DFT results

We ran r2SCAN on Ru₂Pt₃ intermetallic in R3̄m, #166 and found that its formation energy per atom is 0.0 eV per atom.

When the tungsten indium boride W₁₅InB₁₆ in C2, #5 is calculated with r2SCAN, the formation energy per atom is -0.2 eV per atom.

We ran r²SCAN+rVV10 on the tantalum selenide TaSe in R3̄m, #166 and found that its formation energy per atom is -0.7 eV per atom.

When the manganese antimonide MnSb₃ in Im3̄, #204 is calculated with r2SCAN, the formation energy per atom is -0.1 eV per atom.